Calculated properties

- InGaZnO4 (P2/m), vacancy of In next to a vacancy of O, with its cations ordered, on the In site with 6 O neighbours at a mean 2.19 Å and the O site with 3 In + 1 Zn neighbours at a mean 2.12 Å, net spin 1 μB at charge 0 and 0 μB at charge -1: HISS (remark: such barriers missed their lab check, and real ones can be far lower) classical barrier for electron capture at charge state 0 (configuration-coordinate diagram) 0.17 eV, Marcus barrier height for electron trapping at the defect with charge 0 0.20 eV, Marcus-theory energy barrier to hole capture, initial charge -1 0.03 eV